DFT results

Compound, Space group, Functional, Result
tetragonal Ca3VPd12, "P4/mmm, No. 123", r²SCAN, atomic volume 16.4 A^3/atom
orthorhombic Sc2S3, "Fddd, No. 70", r²SCAN, B0 62 GPa
rhombohedral K2CaZr3O8, "R3m, No. 160", r2SCAN shifted to the HSE06 gap, "direct absorption onset at α = 1 μm⁻¹ 5.93 eV; theoretical E_onset − Eg 0.13 eV; direct absorption onset at α = 10 μm⁻¹ 6.16 eV; linear absorption coefficient (direct transitions, 589 nm) 0.00 per μm; ideal solar cell efficiency for a 0.5 μm thick absorber with direct absorption only 0.0 %"
spinel MgTi2S4, -, r²SCAN, site-resolved magnetic moment (Ti) 0.80 μB